Simulation summary

rhombohedral Sc2(CN2)3(11-20) (R-3c) by r2SCAN+rVV10 → surface energy 0.80 J/m2
tetragonal MgHfPd (P4/nmm), compare: mixture by RPBE against the same mixture relaxed again → energy in RPBE above the mixture of its competing phases -10 meV per atom
tetragonal SrHfN2 (P4/nmm) by a thermal average over PBEsol's bands (fitted to HSE06's) → electrons' conductivity mass 0.32 mₑ
cubic TiW7 (Im-3m) by r²SCAN → energy of formation -0.06 eV/atom
orthorhombic Ca5Ga2As6 (Pbam) by r2SCAN+rVV10 → energy of formation -1.14 eV/atom
tetragonal LiGdCuTe4 (P4/nmm) by HSE06 → theoretical band gap 0.00 eV
orthorhombic Pm4HgS2(130) (Cmcm) by r2SCAN+rVV10 → surface energy 0.98 J/m2
monoclinic Mg6Cd3In (P2_1/m) by r²SCAN → energy of formation -0.09 eV/atom
tetragonal ordered ZnTe0.5S0.5 (I-42d) by Boltzmann equation in r2SCAN → share of the lattice thermal conductivity that is tunnelling between modes at 300 K by the Boltzmann equation in r2SCAN 0.90 %, ratio of the best direction's lattice thermal conductivity to the worst's at 300 K by the Boltzmann equation in r2SCAN 1.02, lattice thermal conductivity in its worst direction at 300 K by the Boltzmann equation in r2SCAN 13.96 W/(m K), mean width of the phonons, as a share of their frequency, at 300 K by the Boltzmann equation in r2SCAN 1.51 %, mean lattice thermal conductivity in r2SCAN at 300 K 14.1 W/(m K)
triclinic HfZr4C4 (P-1) by r²SCAN → shear modulus 140 GPa, Young's modulus 337 GPa
antiperovskite Sc3SnC by r²SCAN → net moment 0.00 μB/atom
monoclinic Mn2Te3O8 (C2/c) by r2SCAN+U (remark: without scattering by spins) → lattice thermal conductivity along a at 300 K by the Boltzmann equation in r2SCAN+U 2.05 W/(m K), lattice thermal conductivity along b at 300 K by the Boltzmann equation in r2SCAN+U 1.66 W/(m K), lattice thermal conductivity along c at 300 K by the Boltzmann equation in r2SCAN+U 2.05 W/(m K), lattice thermal conductivity in its best direction at 300 K by the Boltzmann equation in r2SCAN+U 2.43 W/(m K), mean lattice thermal conductivity with one isotope of each element at 300 K by the Boltzmann equation in r2SCAN+U 1.88 W/(m K)
cubic ordered Mg0.25Hg0.75Te (P-43m) by r2SCAN+rVV10 → energy of formation -0.36 eV/atom
orthorhombic ThFe2Al10 (Cmcm) by r²SCAN → spin polarisation of the current, negative for the minority spin 0.00 %, lowest plasma frequency of any direction 1.77 eV, highest plasma frequency of any direction 2.20 eV, resistivity times mean free path 44.3 10⁻¹⁶ Ω m², resistivity times mean free path, along the best axis 36.9 10⁻¹⁶ Ω m², resistivity times mean free path, along the worst axis 57.6 10⁻¹⁶ Ω m²
MgSe2O5 (Pbcn) by r²SCAN (remark: without LO-TO splitting) → top optical phonon 910 cm-1
MgIrO4 (P21/c), (10-1) surface by r²SCAN → work function 6.26 eV
hexagonal YNiIn (P-62m) by r²SCAN → volume 20.0 Å³/atom
tetragonal LiBa2In7(103) (P-4m2) by r2SCAN+rVV10 → surface energy 0.75 J/m2
ilmenite NaSbO3(0001) (R-3) by r²SCAN → ionization energy 5.64 eV
LiBeAs (P4/nmm) by evGW0 from r2SCAN → least direct gap by evGW0 2.41 eV
hexagonal Sc2GeN (P6_3/mmc) by r²SCAN → width of the hyperbolic range of photon energy 0.00 eV, chroma C* 4, lightness L* 77, redness a* 3, yellowness b* -3, least plasma energy over polarisations 1.85 eV
monoclinic La2ZnFeO6 (C2/m) by r²SCAN → largest atomic moment 3.12 μB, magnetisation 0.00 T, lead of parallel spins over the best other order -2 meV per magnetic atom
cubic ordered CdTe0.875S0.125 (F-43m) by a calculation of effective masses (r2SCAN on HSE06's structure, without spin-orbit coupling) → density-of-states mass of the electrons 0.11 mₑ, density-of-states mass of the holes 1.81 mₑ, mean hole mass 0.64 mₑ, electrons' least distance to the next band, among the states near their edge 1.14 eV, electron mass in the lightest direction 0.12 mₑ, electron mass in the heaviest direction 0.12 mₑ
HgPd2Te3 (P-3m1), (0001) surface by r2SCAN+rVV10 → work function 4.98 eV
orthorhombic Hf(CN2)2 (Pbcn) by Slack's formula on r2SCAN's elastic constants → lattice thermal conductivity at 300 K by Slack's formula 0.523 W/(m K)
MgO by HSE06, on the structure from r2SCAN → electronic permittivity in HSE06 2.97; vs experiment: electronic permittivity 2.944 (single crystal, 300 K)
rhombohedral Li2Cu3Ge (R-3m) by r2SCAN, for the best-conducting or the mean polarisation → energy of the lowest plasmon for the best-conducting or the mean polarisation 12.98 eV
ZrTaNi6 (P-6m2) by the bands' velocities (r2SCAN, with PBEsol's spin-orbit correction) → plasma energy in r2SCAN 3.04 eV
Na2UTeO7 (Ama2) by r²SCAN → energy of formation -2.25 eV/atom
rhombohedral Ti2V2C3 (R-3m) by r2SCAN, from the optical spectrum → plasma energy of the free electrons 3.52 eV
Sr2PtAs2 (C2/m) by r²SCAN → width of the hyperbolic range of photon energy 0.45 eV, chroma C* 4, lightness L* 65.9, redness a* 1, yellowness b* -3, least plasma energy over polarisations 0.81 eV
rhombohedral CsLaSe2 (R-3m) by r²SCAN → density 4.89 g/cm³, energy above competing phases -117 meV/atom, cohesive energy 4.51 eV/atom